Computed values

## ordered Sb2Se1.5Te1.5 [Cm]
HSE06+D3 results
calculated band gap Eg: 0.35 eV
measured: Sb2Se1.5Te1.5 (alloy): optical gap 0.09 eV (optical properties)